{"formula": "BaTi₂F₁₀", "sg": "#15", "case": "yttrium-on-barium substitution (Y_Ba)", "xc": "r2SCAN with HSE06 band edges", "remark": "further charges may be stable", "emission width at 300 K (hole capture at charge 0) [eV]": 0.75}
{"formula": "MoSb2O6", "sg": "P-1", "case": "(001) surface, ending in 4 O over 4 Sb", "xc": "DFT-r2SCAN", "surface energy [J/m²]": 0.4}
{"formula": "MnMo₂O₈", "sg": "#2", "xc": "r2SCAN+U+rVV10", "exfoliation energy [meV/Å²]": 18.7, "exfoliation energy [meV/atom]": 39, "layer ionisation energy [eV]": 9.05, "layer electron affinity [eV]": 6.55, "layer thickness between outermost nuclei [Å]": 5.32}
{"formula": "PtP₂S₆", "sg": "#5", "case": "fluorine-on-sulfur substitution (F_S), Wyckoff site 4c, atomic coordinates 0.24, -0.0, 0.76", "xc": "DFT-HSE06", "transition level above valence band (+1/0) [eV]": 0.52, "transition level below conduction band (+1/0) [eV]": 1.39, "transition level above valence band (0/-1) [eV]": 1.72, "transition level below conduction band (0/-1) [eV]": 0.19}
{"formula": "CdZn₄Se₅", "sg": "#119", "case": "selenium vacancy defect (Vac_Se), defect at 4f (0, 0.5, 0.06), synthesis conditions under which it forms most readily", "xc": "r2SCAN with HSE06 band edges", "remark": "further charges may be stable", "formation energy with Fermi level at valence band top (charge +2) [eV]": -0.38, "formation energy with Fermi level at valence band top (charge +1) [eV]": 0.79, "formation energy with Fermi level at valence band top (charge 0) [eV]": 1.36}
{"formula": "BiSnSbO6", "sg": "P-31c", "case": "Al on Sn's site", "xc": "DFT-HSE06", "remark": "further charges may be stable", "transition level above valence band (0/-1) [eV]": 0.02, "transition level below conduction band (0/-1) [eV]": 3.43}
{"formula": "BeGeAsP", "sg": "#9", "case": "(010) surface plane, top layer BeP, then GeAs, from the bulk band edges", "xc": "DFT-r2SCAN", "ionization potential [eV]": 5.3}
{"formula": "TiAs2O7", "sg": "C2/c", "case": "Ti vacancy, in the growth that favours it most", "xc": "r2SCAN with HSE06 band edges", "remark": "further charges may be stable", "formation energy with Fermi level in mid gap [eV]": 7.32}
{"formula": "stibnite Sb₂S₃", "case": "tellurium-on-antimony substitution (Te_Sb), Wyckoff site 4c, atomic coordinates 0.03, 0.25, 0.17", "xc": "r2SCAN+rVV10 with HSE06 band edges", "zero phonon line (electron capture at charge 0) [eV]": 0.93, "relaxation energy (electron capture at charge 0) [eV]": 0.51, "mean phonon energy (electron capture at charge 0) [meV]": 21, "lower bound on the Huang Rhys factor (electron capture at charge 0)": 24.8, "classical barrier to nonradiative capture (electron capture at charge 0) [eV]": 0.09, "emission peak if radiative (electron capture at charge 0) [eV]": 0.42}
{"formula": "SrZnSbF", "sg": "#129", "case": "(101) surface plane, top layer Sb, then ZnF, from the bulk band edges", "xc": "DFT-HSE06", "ionization potential [eV]": 4.4}
{"formula": "Ba₂CaWO₆", "sg": "#87", "case": "(001) surface plane, top layer a half-occupied layer of Ba, then O, from the bulk band edges", "xc": "DFT-r2SCAN", "ionization potential [eV]": 4.2}
{"formula": "monoclinic Dy2O3", "sg": "C2/m", "case": "S on O's site, site 2a at 0 0 0", "xc": "r2SCAN with HSE06 band edges", "remark": "further charges may be stable", "zero phonon line (electron capture at charge +1) [eV]": 4.71, "relaxation energy (electron capture at charge +1) [eV]": 0.57, "mean phonon energy (electron capture at charge +1) [meV]": 47, "lower bound on the Huang Rhys factor (electron capture at charge +1)": 12.2, "classical barrier to nonradiative capture (electron capture at charge +1) [eV]": 7.44, "emission peak if radiative (electron capture at charge +1) [eV]": 4.14}
{"formula": "Ba4PtTi2O10", "sg": "Cmce", "case": "O vacancy, site 8f at 0 0.23 0.35, in the growth that favours it most", "xc": "r2SCAN with HSE06 band edges", "remark": "further charges may be stable", "formation energy with Fermi level in mid gap [eV]": 2.35}
{"formula": "HfHSeI", "sg": "#160", "xc": "r2SCAN+rVV10", "calculated least direct gap with spin-orbit coupling [eV]": 2.28}
{"formula": "polar orthorhombic HfO₂", "sg": "#29", "case": "magnesium–aluminum complex (Mg_Hf–Al_Hf)", "xc": "DFT-HSE06", "binding energy (positive if they attract) (Fermi level at mid-gap) [eV]": -0.11, "binding energy (positive if they attract) (Fermi level at the conduction band's bottom) [eV]": -0.11}
{"formula": "Sc5Si3", "sg": "P63/mcm", "case": "Sc and Si on each other's sites, charge: 0", "xc": "DFT-r2SCAN", "energy to exchange two nearby atoms [eV]": 4.74}
{"formula": "SrCa5Cd3", "sg": "P63/mcm", "xc": "DFT-r2SCAN", "nearest neighbours (Ca–Cd) [Å]": 3.21, "nearest neighbours (Ca–Ca) [Å]": 3.57, "nearest neighbours (Sr–Sr) [Å]": 3.57}
{"formula": "MgSn₅Te₆", "sg": "#12", "case": "(101̄) surface plane, top layer Te, then MgSn₅Te₄, from the bulk band edges", "xc": "DFT-HSE06", "ionization potential [eV]": 4.0}
{"formula": "tetragonal double perovskite Sr₂GaSbO₆", "case": "strontium vacancy defect (Vac_Sr)", "xc": "r2SCAN with HSE06 band edges", "transition level above valence band (-1/-2) [eV]": 1.03, "transition level below conduction band (-1/-2) [eV]": 2.20}
{"formula": "CdGeAsP", "sg": "#24", "case": "oxygen-on-phosphorus substitution (O_P), at the chemical potential limit most favorable to the defect", "xc": "r2SCAN with HSE06 band edges", "formation energy with Fermi level at valence band top (charge +1) [eV]": 1.38, "formation energy with Fermi level at valence band top (charge -1) [eV]": 2.78}
{"formula": "La3Si3Cl2", "sg": "C2/m", "case": "(51-2) surface, ending in SiCl over La2Si2Cl", "xc": "r2SCAN+rVV10", "outer atoms move out from slab middle (Si) [Å]": 0.01, "outer atoms move out from slab middle (Cl) [Å]": 0.09}
{"formula": "ZrMo2O8", "sg": "C2/m", "case": "interstitial H", "xc": "r2SCAN+rVV10 with HSE06 band edges", "remark": "further charges may be stable", "transition level above valence band (+1/0) [eV]": 3.13, "transition level below conduction band (+1/0) [eV]": 1.16}
{"formula": "AgMg₂AlSe₄", "sg": "#121", "case": "chromium-on-magnesium substitution (Cr_Mg)", "xc": "r2SCAN+rVV10 with HSE06 band edges", "unpaired electrons (charge +2)": 2, "unpaired electrons (charge +1)": 3, "unpaired electrons (charge 0)": 4, "unpaired electrons (charge -1)": 5}
{"formula": "Tl₂Au₂P₂Se₆", "sg": "#12", "case": "(010) surface plane, top layer 2 Se (out of AuSe₂), then Au (out of AuSe₂) and Tl₂P₂Se₂", "xc": "r2SCAN+rVV10", "surface energy [J/m²]": 0.3}